Computed values

| compound | system | theory | remark | reaction energy (each species adsorbed separately) [eV] |
|---|---|---|---|---|
| Rh(100) surface reaction Rh(cod)* → Rh* + cod* | cod: 1,5-cyclooctadiene | RPBE//rev-vdW-DF2 | this method puts whole depositions too far uphill | 1.06 |